rev-vdW-DF2//r2SCAN+rVV10 gives the reaction O-[C5H15N2Si]* + Ru(EtCp)2 → O-Ru(EtCp)* + [C5H15N2Si]EtCp (Ru(EtCp)2 = bis(ethylcyclopentadienyl)ruthenium) at a full inhibitor layer of tris(dimethylamino)(methyl)silane (bound by SiMe(NMe2)3 + H* → SiC5H15N2* + C2H7N; 1.4 per nm²) on amorphous SiO<sub>2</sub> film surface with an areal OH density of 4.1/nm² (lateral cell area: 1.45 nm²) (remark: not checked against measurements; from a constrained structure, not a true saddle; one patch of a glass that a learned potential made; the slab has a lower form) a transition-state energy (relative to the separated reactants) of 3.97 eV and an activation barrier (from the adsorbed state) of 4.78 eV.